DFT results

At the DFT (PBE) level, the point defect Zn_Ga (site 3 of 4) in AlGa2GeLi2 in P1 (1 of 8 replaced) shows an average DOS within approximately ±0.4 eV of the Fermi level of 0.294 states/eV per atom. According to DFT (r2SCAN), the (010) Al6NbTa surface in C2/m (7.7 Å thick film) has a specific surface energy of 2.19 J/m2. According to DFT (LDA), the (11-20) surface of VGe2Sb in R3m (3.6 Å film) has a CBM depth below vacuum of 4.58 eV. At the r²SCAN+D3(BJ) level, the (010) As2GaIn surface in Cm (10.4 Å thick film) shows a valence band maximum below the vacuum level of 5.12 eV. According to SCAN, NbO8TaY2 in P2 has an electron effective mass of 3.53 m0. According to PBE+D4, the neutral point defect V_Se (site 3 of 3) in Ga4SSe3 in P3m1 (in-plane strain: -2.4% biaxial, plane: (0001), cell size: 32 atoms, μ_i = μ_i(pure element)) (remark: doubtful: it includes the strain energy of another functional's geometry) has a formation energy of 2.57 eV. According to DFT (LDA), Al2O5Zr in Cmcm has a ΔH_f of -3.44 eV/atom. According to DFT (PBEsol), the (010) HfN2Ti3 surface in Amm2 (13.9 Å thick film) has a specific surface energy of 2.42 J/m2. At the DFT (PBE) level, the (11-20) As2BeGe surface in R3m (9.7 Å thick film) shows a calculated electronic band gap of 0.22 eV. At the DFT (PBE) level, CdHg2Te3 in C2 (-1.2% biaxial strain in the (001) plane, indexed on the ordered cell) shows a length of lattice vector a of 7.840 Å, a cell length b of 4.808 Å and a lattice parameter c of 10.59 Å. At the DFT (PBEsol) level, the (0001) surface of WSiGe in P3212 (11.1 Å film) shows a specific surface energy of 1.75 J/m2. According to DFT (r2SCAN), Fe substituting for Cd in CdCr2S4 in I41/amd (1 in 4) has a length of lattice vector a of 7.221 Å, a lattice parameter c of 10.23 Å, an average bond length at the dopant site (4 nearest neighbors) of 2.349 Å and a change in average atomic volume of -1.925 %.